CdCl2 (P-4m2), sheet, 1 layer
functional: r2SCAN+D3(BJ)
electron affinity: 4.09 eV

zincblende SiGe(110) (F-43m, #216), 3.9 Å thick hydrogen-passivated film
functional: PW91
electron affinity: 2.93 eV

Si(110), 7.7 Å thick hydrogen-passivated film
functional: DFT-PBEsol
electron affinity: 3.63 eV

tapiolite FeTa2O6(100), thickness t = 4.8 Å
functional: DFT-HSE06
electron affinity: 4.50 eV

SiO2, (100) thin film, ~8 Å thick
functional: DFT-PBEsol
electron affinity: 4.04 eV

monoclinic TiSiN2O(010) (Cc, #9), thickness t = 5.8 Å
functional: DFT (LDA)
electron affinity: 3.62 eV

monoclinic Hf2N2O(100) (C2/m, #12), thickness t = 17.8 Å
functional: optB88-vdW
electron affinity: 2.93 eV

Ga2AlAs3 (P3m1), (11-20) surface, 8.0 Å film
functional: HSE06@PBE
electron affinity: 3.78 eV